Relaxed structures from a DFT study of Mo(CH2CHCH2)4 adsorbed on Mo(110) precovered with 9.1 CO per nm²

They can include metastable forms and reference structures, such as a clean host or a free molecule. Learned potentials proposed many of the starting structures, and made any amorphous part.

A slab (C28H20Mo101O16), relaxed in rev-vdW-DF2 with the first 50 atoms held:
165
Lattice="13.6343 0 0 -4.5448 12.8545 0 0 0 30" pbc="T T F"
Mo 0 0 6
Mo 2.727 0 6
Mo 5.454 0 6
Mo 8.181 0 6
Mo 10.907 0 6
Mo -0.909 2.571 6
Mo 1.818 2.571 6
Mo 4.545 2.571 6
Mo 7.272 2.571 6
Mo 9.998 2.571 6
Mo -1.818 5.142 6
Mo 0.909 5.142 6
Mo 3.636 5.142 6
Mo 6.363 5.142 6
Mo 9.089 5.142 6
Mo -2.727 7.713 6
Mo 0 7.713 6
Mo 2.727 7.713 6
Mo 5.454 7.713 6
Mo 8.181 7.713 6
Mo -3.636 10.284 6
Mo -0.909 10.284 6
Mo 1.818 10.284 6
Mo 4.545 10.284 6
Mo 7.272 10.284 6
Mo 0.909 1.286 8.226
Mo 3.636 1.286 8.226
Mo 6.363 1.286 8.226
Mo 9.089 1.286 8.226
Mo 11.816 1.286 8.226
Mo 0 3.856 8.226
Mo 2.727 3.856 8.226
Mo 5.454 3.856 8.226
Mo 8.181 3.856 8.226
Mo 10.907 3.856 8.226
Mo -0.909 6.427 8.226
Mo 1.818 6.427 8.226
Mo 4.545 6.427 8.226
Mo 7.272 6.427 8.226
Mo 9.999 6.427 8.226
Mo -1.818 8.998 8.226
Mo 0.909 8.998 8.226
Mo 3.636 8.998 8.226
Mo 6.363 8.998 8.226
Mo 9.089 8.998 8.226
Mo -2.727 11.569 8.226
Mo 0 11.569 8.226
Mo 2.727 11.569 8.226
Mo 5.454 11.569 8.226
Mo 8.181 11.569 8.226
Mo 0 0.019 10.444
Mo 2.734 0.004 10.449
Mo 1.789 2.557 10.444
Mo 12.723 2.561 10.433
Mo 0.9 5.141 10.447
Mo 9.071 5.138 10.441
Mo 3.619 5.151 10.428
Mo -2.713 7.728 10.405
Mo 0.003 7.705 10.442
Mo 2.728 7.714 10.431
Mo 8.186 7.72 10.442
Mo -3.615 10.297 10.425
Mo 1.839 10.295 10.444
Mo 7.297 10.257 10.433
Mo 8.155 0.017 10.469
Mo 4.56 2.587 10.453
Mo 7.277 2.568 10.462
Mo 9.998 2.56 10.473
Mo 6.352 5.139 10.469
Mo 11.801 5.109 10.476
Mo 5.461 7.7 10.458
Mo -0.87 10.3 10.471
Mo 4.576 10.282 10.454
Mo 0.905 12.846 10.463
Mo 6.353 12.832 10.454
Mo 3.551 1.212 12.612
Mo 5.429 3.837 12.612
Mo 8.155 3.786 12.637
Mo 10.826 3.797 12.597
Mo 2.745 3.901 12.639
Mo 5.494 11.537 12.583
Mo 8.22 11.541 12.638
Mo -2.741 11.56 12.592
Mo 2.735 11.607 12.59
Mo 9.098 1.177 12.727
Mo 0.939 1.302 12.66
Mo 6.328 1.313 12.721
Mo 11.818 1.268 12.704
Mo -0.037 3.844 12.736
Mo 9.939 6.345 12.662
Mo -0.951 6.417 12.688
Mo 1.796 6.41 12.669
Mo 7.224 6.362 12.686
Mo 4.536 6.452 12.698
Mo 9.064 8.905 12.693
Mo -1.838 8.971 12.671
Mo 0.904 8.981 12.664
Mo 3.633 9.013 12.664
Mo 6.384 9.014 12.703
Mo -0.002 11.603 12.688
C 10.373 0.423 14.248
C 9.315 5.234 14.248
C 3.698 4.4 14.347
C 2.801 9.831 14.297
C 1.23 3.571 14.39
C -1.171 4.147 14.398
C -1.885 6.89 14.436
C -2.637 9.616 14.398
H 5.247 1.142 14.541
C 12.799 1.2 14.472
C 6.466 6.155 14.547
C 3.867 7.229 14.47
C 8.524 8.237 14.537
C 0.112 9.048 14.511
C 5.729 9.634 14.519
C -1.301 12.553 14.477
C 7.391 0.531 14.55
C 2.663 1.068 14.581
C 6.575 2.86 14.552
C 1.069 6.449 14.574
C 8.372 11.187 14.637
H -2.2 11.878 14.604
H 0.736 11.673 14.759
H 1.62 1.048 14.946
H 7.581 3.169 14.9
H 2.797 12.332 14.88
H 8.328 0.951 14.96
C 6.276 1.452 14.957
H 5.849 3.57 14.972
H 3.195 1.83 15.167
O 10.374 0.104 15.4
O 9.167 4.83 15.356
O 2.638 10.149 15.43
C -0.198 11.989 15.351
O 12.073 4.159 15.5
O 3.914 4.516 15.502
O -2.795 9.844 15.54
O 13.086 1.192 15.606
O 1.352 3.442 15.553
O -2.157 6.983 15.568
O 3.71 7.403 15.613
O 5.534 9.884 15.639
O 6.318 5.984 15.69
O 0.891 6.385 15.719
O 8.407 8.043 15.679
O -0.055 9.018 15.666
H -0.57 11.077 15.821
O 8.379 11.1 15.789
Mo 5.468 0.382 16.782
H 4.128 2.773 16.781
H 3.351 11.999 16.968
H 2.77 0.653 17.096
H 1.281 10.568 17.19
C 4.825 2.315 17.49
C 2.828 12.685 17.645
H 5.644 2.984 17.778
C 3.469 0.366 17.887
H 7.969 0.698 17.951
C 0.955 11.223 18.001
C 4.338 1.346 18.421
C 1.849 12.151 18.544
H -1.415 12.39 18.502
H 0.112 10.852 18.581
H 4.745 1.265 19.429
H 1.698 12.58 19.534

A slab (C28H20Mo101O16), relaxed in rev-vdW-DF2 with the first 50 atoms held:
165
Lattice="13.6343 0 0 -4.5448 12.8545 0 0 0 30" pbc="T T F"
Mo 0 0 6
Mo 2.727 0 6
Mo 5.454 0 6
Mo 8.181 0 6
Mo 10.907 0 6
Mo -0.909 2.571 6
Mo 1.818 2.571 6
Mo 4.545 2.571 6
Mo 7.272 2.571 6
Mo 9.998 2.571 6
Mo -1.818 5.142 6
Mo 0.909 5.142 6
Mo 3.636 5.142 6
Mo 6.363 5.142 6
Mo 9.089 5.142 6
Mo -2.727 7.713 6
Mo 0 7.713 6
Mo 2.727 7.713 6
Mo 5.454 7.713 6
Mo 8.181 7.713 6
Mo -3.636 10.284 6
Mo -0.909 10.284 6
Mo 1.818 10.284 6
Mo 4.545 10.284 6
Mo 7.272 10.284 6
Mo 0.909 1.286 8.226
Mo 3.636 1.286 8.226
Mo 6.363 1.286 8.226
Mo 9.089 1.286 8.226
Mo 11.816 1.286 8.226
Mo 0 3.856 8.226
Mo 2.727 3.856 8.226
Mo 5.454 3.856 8.226
Mo 8.181 3.856 8.226
Mo 10.907 3.856 8.226
Mo -0.909 6.427 8.226
Mo 1.818 6.427 8.226
Mo 4.545 6.427 8.226
Mo 7.272 6.427 8.226
Mo 9.999 6.427 8.226
Mo -1.818 8.998 8.226
Mo 0.909 8.998 8.226
Mo 3.636 8.998 8.226
Mo 6.363 8.998 8.226
Mo 9.089 8.998 8.226
Mo -2.727 11.569 8.226
Mo 0 11.569 8.226
Mo 2.727 11.569 8.226
Mo 5.454 11.569 8.226
Mo 8.181 11.569 8.226
Mo 0.001 0.02 10.444
Mo 2.734 0.005 10.449
Mo 1.789 2.557 10.444
Mo 12.724 2.562 10.433
Mo 0.9 5.142 10.447
Mo 9.071 5.139 10.44
Mo 3.62 5.152 10.428
Mo -2.713 7.729 10.405
Mo 0.003 7.705 10.442
Mo 2.728 7.715 10.432
Mo 8.187 7.721 10.442
Mo -3.615 10.298 10.426
Mo 1.839 10.295 10.445
Mo 7.297 10.258 10.433
Mo 8.156 0.017 10.469
Mo 4.56 2.588 10.452
Mo 7.277 2.569 10.461
Mo 9.998 2.561 10.473
Mo 6.353 5.14 10.468
Mo 11.802 5.11 10.476
Mo 5.462 7.701 10.458
Mo -0.87 10.3 10.472
Mo 4.577 10.283 10.454
Mo 0.905 12.847 10.463
Mo 6.353 12.833 10.454
Mo 3.552 1.213 12.613
Mo 5.43 3.839 12.611
Mo 8.156 3.787 12.637
Mo 10.827 3.8 12.598
Mo 2.747 3.903 12.638
Mo 5.495 11.54 12.583
Mo 8.222 11.545 12.637
Mo -2.74 11.561 12.592
Mo 2.735 11.609 12.59
Mo 9.1 1.178 12.726
Mo 0.94 1.304 12.66
Mo 6.328 1.315 12.719
Mo 11.819 1.272 12.704
Mo -0.034 3.847 12.737
Mo 9.94 6.346 12.661
Mo -0.95 6.419 12.688
Mo 1.797 6.412 12.669
Mo 7.225 6.363 12.686
Mo 4.539 6.454 12.698
Mo 9.065 8.907 12.692
Mo -1.838 8.973 12.671
Mo 0.904 8.983 12.666
Mo 3.634 9.015 12.665
Mo 6.386 9.017 12.704
Mo -0.001 11.605 12.689
C 10.375 0.43 14.249
C 3.699 4.409 14.344
C 9.316 5.24 14.251
C 2.799 9.833 14.297
C 1.226 3.581 14.392
C -1.169 4.163 14.396
C -1.885 6.899 14.434
C -2.642 9.62 14.396
H 5.245 1.15 14.544
C 12.797 1.221 14.474
C 6.578 2.865 14.547
C 6.472 6.157 14.549
C 3.877 7.237 14.471
C 8.511 8.255 14.538
C 0.108 9.059 14.51
C 5.728 9.648 14.515
C -1.298 12.559 14.479
C 7.388 0.531 14.551
C 2.66 1.072 14.581
C 1.075 6.465 14.575
C 8.375 11.208 14.64
H -2.195 11.881 14.604
H 0.735 11.671 14.762
H 1.616 1.048 14.945
H 7.584 3.172 14.897
H 2.786 12.333 14.883
H 8.327 0.947 14.96
C 6.276 1.458 14.952
H 5.853 3.577 14.967
H 3.189 1.837 15.168
O 10.376 0.116 15.403
O 9.169 4.836 15.359
O 2.636 10.153 15.429
C -0.194 11.998 15.356
O 12.076 4.178 15.499
O 3.916 4.528 15.499
O -2.801 9.849 15.537
O 13.082 1.218 15.608
O 1.355 3.454 15.555
O -2.157 6.994 15.566
O 3.723 7.412 15.615
O 5.532 9.904 15.634
O 6.325 5.984 15.691
O 0.897 6.404 15.72
O 8.391 8.066 15.681
O -0.06 9.031 15.665
H -0.569 11.091 15.832
O 8.382 11.126 15.792
Mo 5.48 0.394 16.781
H 4.141 2.782 16.769
H 3.37 12.017 16.973
H 2.781 0.67 17.098
H 1.299 10.582 17.197
C 4.838 2.33 17.481
C 2.841 12.703 17.645
H 5.657 3.001 17.765
C 3.483 0.384 17.887
H 7.977 0.721 17.949
C 0.972 11.237 18.008
C 4.353 1.365 18.417
C 1.864 12.169 18.546
H -1.4 12.408 18.503
H 0.131 10.866 18.59
H 4.762 1.289 19.424
H 1.711 12.602 19.535

A slab (C28H20Mo101O16), relaxed in rev-vdW-DF2 with the first 50 atoms held:
165
Lattice="13.6343 0 0 -4.5448 12.8545 0 0 0 30" pbc="T T F"
Mo 0 0 6
Mo 2.727 0 6
Mo 5.454 0 6
Mo 8.181 0 6
Mo 10.907 0 6
Mo -0.909 2.571 6
Mo 1.818 2.571 6
Mo 4.545 2.571 6
Mo 7.272 2.571 6
Mo 9.998 2.571 6
Mo -1.818 5.142 6
Mo 0.909 5.142 6
Mo 3.636 5.142 6
Mo 6.363 5.142 6
Mo 9.089 5.142 6
Mo -2.727 7.713 6
Mo 0 7.713 6
Mo 2.727 7.713 6
Mo 5.454 7.713 6
Mo 8.181 7.713 6
Mo -3.636 10.284 6
Mo -0.909 10.284 6
Mo 1.818 10.284 6
Mo 4.545 10.284 6
Mo 7.272 10.284 6
Mo 0.909 1.286 8.226
Mo 3.636 1.286 8.226
Mo 6.363 1.286 8.226
Mo 9.089 1.286 8.226
Mo 11.816 1.286 8.226
Mo 0 3.856 8.226
Mo 2.727 3.856 8.226
Mo 5.454 3.856 8.226
Mo 8.181 3.856 8.226
Mo 10.907 3.856 8.226
Mo -0.909 6.427 8.226
Mo 1.818 6.427 8.226
Mo 4.545 6.427 8.226
Mo 7.272 6.427 8.226
Mo 9.999 6.427 8.226
Mo -1.818 8.998 8.226
Mo 0.909 8.998 8.226
Mo 3.636 8.998 8.226
Mo 6.363 8.998 8.226
Mo 9.089 8.998 8.226
Mo -2.727 11.569 8.226
Mo 0 11.569 8.226
Mo 2.727 11.569 8.226
Mo 5.454 11.569 8.226
Mo 8.181 11.569 8.226
Mo 0.001 0.02 10.444
Mo 2.734 0.006 10.45
Mo 1.79 2.558 10.444
Mo 12.724 2.562 10.433
Mo 0.9 5.143 10.447
Mo 9.072 5.139 10.44
Mo 3.62 5.152 10.428
Mo -2.713 7.729 10.405
Mo 0.003 7.705 10.442
Mo 2.728 7.715 10.432
Mo 8.187 7.721 10.442
Mo -3.615 10.298 10.426
Mo 1.838 10.295 10.445
Mo 7.297 10.258 10.432
Mo 8.156 0.017 10.469
Mo 4.561 2.588 10.452
Mo 7.277 2.568 10.461
Mo 9.999 2.561 10.474
Mo 6.353 5.141 10.468
Mo 11.802 5.11 10.476
Mo 5.462 7.701 10.458
Mo -0.87 10.301 10.472
Mo 4.577 10.283 10.454
Mo 0.905 12.847 10.463
Mo 6.353 12.833 10.454
Mo 3.553 1.214 12.613
Mo 5.431 3.84 12.611
Mo 8.157 3.787 12.637
Mo 10.828 3.8 12.598
Mo 2.747 3.904 12.636
Mo 5.496 11.54 12.583
Mo 8.222 11.546 12.637
Mo -2.74 11.564 12.594
Mo 2.735 11.608 12.59
Mo 9.101 1.177 12.724
Mo 0.94 1.305 12.66
Mo 6.33 1.314 12.719
Mo 11.819 1.273 12.704
Mo -0.032 3.849 12.737
Mo 9.94 6.347 12.661
Mo -0.95 6.42 12.688
Mo 1.798 6.414 12.669
Mo 7.226 6.364 12.686
Mo 4.539 6.454 12.699
Mo 9.065 8.908 12.692
Mo -1.839 8.975 12.671
Mo 0.904 8.985 12.665
Mo 3.634 9.016 12.665
Mo 6.385 9.017 12.704
Mo -0.001 11.607 12.69
C 10.382 0.433 14.248
C 3.706 4.412 14.34
C 9.318 5.241 14.251
C 2.792 9.829 14.297
C 1.229 3.594 14.394
C -1.168 4.168 14.396
C -1.887 6.904 14.433
C -2.646 9.627 14.393
C 12.8 1.23 14.473
C 6.586 2.865 14.542
C 6.475 6.157 14.55
C 3.88 7.237 14.473
C 8.509 8.26 14.539
C 0.097 9.07 14.504
C 5.725 9.651 14.513
C -1.297 12.57 14.483
C 7.389 0.527 14.552
C 2.662 1.083 14.584
H 5.247 1.154 14.554
C 1.074 6.479 14.573
C 8.371 11.215 14.642
H -2.195 11.893 14.606
H 0.728 11.667 14.773
H 1.617 1.06 14.945
C 6.282 1.46 14.95
H 7.594 3.172 14.89
H 2.78 12.328 14.883
H 8.33 0.935 14.961
H 5.862 3.578 14.964
H 3.191 1.847 15.17
O 10.379 0.122 15.403
O 9.173 4.837 15.36
O 2.626 10.144 15.43
C -0.197 12.009 15.365
O 12.078 4.184 15.499
O 3.919 4.528 15.496
O -2.806 9.858 15.534
O 13.084 1.229 15.608
O 1.359 3.471 15.556
O -2.159 7 15.564
O 3.725 7.412 15.616
O 5.528 9.909 15.632
O 6.328 5.984 15.692
O 0.896 6.423 15.718
O 8.388 8.072 15.682
O -0.072 9.044 15.66
H -0.581 11.108 15.846
O 8.377 11.135 15.793
Mo 5.509 0.389 16.781
H 4.25 2.822 16.767
H 3.359 11.938 16.975
H 2.825 0.76 17.118
H 1.247 10.563 17.195
C 4.938 2.351 17.475
C 2.85 12.637 17.649
H 5.784 2.995 17.745
C 3.526 0.452 17.899
H 8.011 0.635 17.958
C 0.94 11.224 18.008
C 4.432 1.407 18.42
C 1.858 12.128 18.548
H -1.378 12.491 18.524
H 0.085 10.878 18.587
H 4.845 1.322 19.424
H 1.717 12.563 19.538

A slab (C28H20Mo101O16), relaxed in rev-vdW-DF2 with the first 50 atoms held:
165
Lattice="13.6343 0 0 -4.5448 12.8545 0 0 0 30" pbc="T T F"
Mo 0 0 6
Mo 2.727 0 6
Mo 5.454 0 6
Mo 8.181 0 6
Mo 10.907 0 6
Mo -0.909 2.571 6
Mo 1.818 2.571 6
Mo 4.545 2.571 6
Mo 7.272 2.571 6
Mo 9.998 2.571 6
Mo -1.818 5.142 6
Mo 0.909 5.142 6
Mo 3.636 5.142 6
Mo 6.363 5.142 6
Mo 9.089 5.142 6
Mo -2.727 7.713 6
Mo 0 7.713 6
Mo 2.727 7.713 6
Mo 5.454 7.713 6
Mo 8.181 7.713 6
Mo -3.636 10.284 6
Mo -0.909 10.284 6
Mo 1.818 10.284 6
Mo 4.545 10.284 6
Mo 7.272 10.284 6
Mo 0.909 1.286 8.226
Mo 3.636 1.286 8.226
Mo 6.363 1.286 8.226
Mo 9.089 1.286 8.226
Mo 11.816 1.286 8.226
Mo 0 3.856 8.226
Mo 2.727 3.856 8.226
Mo 5.454 3.856 8.226
Mo 8.181 3.856 8.226
Mo 10.907 3.856 8.226
Mo -0.909 6.427 8.226
Mo 1.818 6.427 8.226
Mo 4.545 6.427 8.226
Mo 7.272 6.427 8.226
Mo 9.999 6.427 8.226
Mo -1.818 8.998 8.226
Mo 0.909 8.998 8.226
Mo 3.636 8.998 8.226
Mo 6.363 8.998 8.226
Mo 9.089 8.998 8.226
Mo -2.727 11.569 8.226
Mo 0 11.569 8.226
Mo 2.727 11.569 8.226
Mo 5.454 11.569 8.226
Mo 8.181 11.569 8.226
Mo 12.719 2.577 10.444
Mo 0.901 5.136 10.432
Mo 3.626 5.149 10.405
Mo 11.811 5.136 10.401
Mo -2.725 7.712 10.436
Mo 2.734 7.701 10.433
Mo -3.629 10.297 10.44
Mo -0.9 10.312 10.44
Mo 4.559 10.269 10.433
Mo 7.295 10.257 10.431
Mo 6.361 12.829 10.432
Mo 2.734 0.01 10.452
Mo 8.162 0.014 10.467
Mo 13.625 0.02 10.469
Mo 10.004 2.542 10.48
Mo 1.791 2.552 10.46
Mo 4.575 2.59 10.467
Mo 7.282 2.57 10.464
Mo 6.354 5.144 10.469
Mo 9.076 5.118 10.454
Mo 0.006 7.73 10.465
Mo 5.46 7.707 10.459
Mo 8.183 7.716 10.456
Mo 1.818 10.276 10.465
Mo 0.915 12.843 10.455
Mo 3.562 1.223 12.62
Mo 9.093 1.211 12.639
Mo 5.453 3.827 12.622
Mo 8.171 3.825 12.631
Mo 2.764 3.93 12.641
Mo 1.868 6.517 12.642
Mo 0.891 9.04 12.612
Mo -2.73 11.566 12.594
Mo 2.747 11.607 12.601
Mo 5.507 11.572 12.563
Mo 0.961 1.335 12.678
Mo 6.35 1.3 12.735
Mo 10.857 3.815 12.695
Mo 0.014 3.925 12.719
Mo 7.256 6.381 12.684
Mo 10.029 6.441 12.663
Mo -0.866 6.488 12.686
Mo 4.594 6.488 12.681
Mo -1.842 9.008 12.661
Mo 3.646 9.042 12.667
Mo 9.068 8.956 12.706
Mo 6.381 9.05 12.718
Mo -0.021 11.596 12.679
Mo 8.245 11.606 12.673
Mo 11.848 1.307 12.75
C 10.596 0.21 14.164
C 3.821 4.259 14.334
C -0.416 7.663 14.298
C 2.682 9.707 14.284
C 1.36 3.647 14.375
C -0.902 4.62 14.423
C 5.587 9.801 14.434
C 7.386 0.393 14.542
C 10.103 3.329 14.501
C 7.78 5.65 14.491
C 8.197 8.672 14.533
C -2.605 9.45 14.478
C -1.34 12.431 14.48
C 2.661 0.968 14.588
H 5.246 1.023 14.56
C 12.702 1.642 14.552
C 6.597 2.729 14.63
C 2.32 6.707 14.63
C 5.25 6.904 14.559
H 0.749 11.607 14.612
C 8.79 11.582 14.628
H -2.232 11.759 14.633
C 10.444 6.569 14.656
H 2.755 12.178 14.83
H 1.606 0.97 14.939
H 8.338 0.754 14.965
C 6.276 1.315 14.972
H 7.611 2.994 14.962
H 5.9 3.455 15.06
H 3.194 1.712 15.198
O 10.431 0.071 15.344
C -0.199 11.807 15.255
O -0.185 8.056 15.392
O 2.363 9.932 15.407
O 1.449 3.526 15.543
O 4.059 4.359 15.488
O 5.355 10.093 15.543
O 9.834 3.098 15.617
O -1.084 4.776 15.567
O 7.889 5.355 15.616
O -2.732 9.617 15.629
H -0.5 10.818 15.621
O 12.94 1.73 15.688
O 5.41 7.051 15.702
O 8.018 8.561 15.68
O 10.562 6.653 15.801
O 2.428 6.807 15.775
O 8.97 11.636 15.773
Mo 5.472 0.142 16.754
H 4.222 2.588 16.796
H 3.286 11.651 16.924
H 2.784 0.513 17.049
H 1.13 10.283 17.146
C 4.893 2.084 17.498
C 2.792 12.342 17.619
C 3.463 0.179 17.837
H 5.742 2.707 17.803
H 7.973 0.318 17.949
C 0.847 10.954 17.958
C 4.364 1.113 18.403
H -1.463 12.206 18.431
H -0.013 10.634 18.544
C 1.788 11.832 18.503
H 4.758 0.993 19.412
H 1.655 12.258 19.498

A slab (C28H20Mo101O16, net moment 0.5 μB), relaxed in rev-vdW-DF2 with the first 50 atoms held:
165
Lattice="13.6343 0 0 -4.5448 12.8545 0 0 0 30" pbc="T T F"
Mo 0 0 6
Mo 2.727 0 6
Mo 5.454 0 6
Mo 8.181 0 6
Mo 10.907 0 6
Mo -0.909 2.571 6
Mo 1.818 2.571 6
Mo 4.545 2.571 6
Mo 7.272 2.571 6
Mo 9.998 2.571 6
Mo -1.818 5.142 6
Mo 0.909 5.142 6
Mo 3.636 5.142 6
Mo 6.363 5.142 6
Mo 9.089 5.142 6
Mo -2.727 7.713 6
Mo 0 7.713 6
Mo 2.727 7.713 6
Mo 5.454 7.713 6
Mo 8.181 7.713 6
Mo -3.636 10.284 6
Mo -0.909 10.284 6
Mo 1.818 10.284 6
Mo 4.545 10.284 6
Mo 7.272 10.284 6
Mo 0.909 1.286 8.226
Mo 3.636 1.286 8.226
Mo 6.363 1.286 8.226
Mo 9.089 1.286 8.226
Mo 11.816 1.286 8.226
Mo 0 3.856 8.226
Mo 2.727 3.856 8.226
Mo 5.454 3.856 8.226
Mo 8.181 3.856 8.226
Mo 10.907 3.856 8.226
Mo -0.909 6.427 8.226
Mo 1.818 6.427 8.226
Mo 4.545 6.427 8.226
Mo 7.272 6.427 8.226
Mo 9.999 6.427 8.226
Mo -1.818 8.998 8.226
Mo 0.909 8.998 8.226
Mo 3.636 8.998 8.226
Mo 6.363 8.998 8.226
Mo 9.089 8.998 8.226
Mo -2.727 11.569 8.226
Mo 0 11.569 8.226
Mo 2.727 11.569 8.226
Mo 5.454 11.569 8.226
Mo 8.181 11.569 8.226
Mo 5.447 0.01 10.435
Mo 8.161 0.011 10.445
Mo 7.28 2.571 10.442
Mo -1.813 5.14 10.432
Mo 3.646 5.116 10.431
Mo 0.928 5.173 10.434
Mo 6.386 5.159 10.434
Mo -2.72 7.7 10.437
Mo -0.015 7.734 10.426
Mo 5.437 7.687 10.402
Mo -0.911 10.282 10.436
Mo 1.805 10.299 10.436
Mo 7.291 10.317 10.407
Mo -1.804 12.839 10.433
Mo 0.02 0.025 10.471
Mo 1.817 2.555 10.471
Mo 4.551 2.567 10.463
Mo 10 2.57 10.456
Mo 12.709 2.587 10.456
Mo 9.111 5.127 10.45
Mo 2.723 7.721 10.473
Mo 8.175 7.721 10.51
Mo 4.548 10.273 10.505
Mo 9.995 10.263 10.454
Mo 6.352 12.849 10.458
Mo 0.935 1.286 12.597
Mo -0.907 6.427 12.636
Mo 1.79 6.416 12.59
Mo 4.551 6.412 12.596
Mo 7.257 6.405 12.582
Mo 3.619 8.999 12.589
Mo 9.092 8.981 12.594
Mo 5.441 11.555 12.592
Mo 8.185 11.559 12.616
Mo 3.623 1.258 12.652
Mo 6.38 1.29 12.707
Mo 9.084 1.27 12.689
Mo 11.799 1.274 12.657
Mo -0.02 3.811 12.676
Mo 5.414 3.792 12.686
Mo 2.702 3.914 12.699
Mo 8.16 3.86 12.688
Mo 10.889 3.857 12.715
Mo 10.022 6.411 12.698
Mo -1.821 9.01 12.686
Mo 0.891 8.988 12.685
Mo -2.7 11.585 12.689
Mo -0.014 11.568 12.673
Mo 2.692 11.573 12.688
Mo 6.354 8.991 12.832
C -0.802 2.644 14.091
C 4.485 2.711 14.101
C 5.431 7.752 14.106
C 7.237 10.256 14.101
C 9.878 0.563 14.416
C 7.247 4.452 14.407
C 9.146 7.078 14.383
C 1.657 8.26 14.414
C 3.485 10.842 14.39
C 1.899 4.547 14.451
C -2.535 9.567 14.508
C -3.11 12.492 14.454
C 6.978 0.853 14.601
C 10.214 4.192 14.603
C -1.223 6.599 14.65
C 0.312 11.206 14.66
O 12.468 1.736 14.845
O 3.893 1.918 14.846
O 4.864 7.002 14.895
O 7.774 11.024 14.9
O 1.278 0.042 15.537
O 10.137 0.221 15.505
O 6.941 4.742 15.502
O 8.815 7.319 15.486
O 1.989 7.967 15.498
O 3.78 10.562 15.491
O 1.615 4.815 15.553
O -2.831 9.678 15.633
O 7.118 0.726 15.748
O 10.024 4.279 15.746
O -1.336 6.664 15.8
O 0.428 11.071 15.804
H 7.145 8.64 16.421
H 5.966 10.037 16.628
C 6.317 9.071 16.981
H 8.507 10.748 17.246
H 5.739 7.13 17.642
C 5.468 8.187 17.662
H 6.261 12.181 18.028
H 9.156 9.237 18.062
H 4.711 11.212 18.103
C 8.598 10.165 18.163
H 8.021 6.939 18.329
H 3.904 9.512 18.383
C 4.499 8.621 18.582
C 5.639 11.49 18.601
H 3.992 7.868 19.189
C 7.901 7.468 19.277
Mo 6.603 9.438 19.292
H 8.221 11.895 19.335
C 8.476 10.834 19.385
H 5.973 6.577 19.614
H 8.839 7.743 19.759
C 6.745 7.222 20.038
C 5.742 11.494 20.001
H 6.501 12.129 20.464
H 4.174 10.096 20.585
C 8.366 10.173 20.628
H 8.977 9.298 20.847
C 5.15 10.516 20.819
C 6.383 7.989 21.157
H 8.13 10.778 21.507
H 5.393 7.827 21.585
H 7.128 8.37 21.852
H 5.412 10.513 21.878
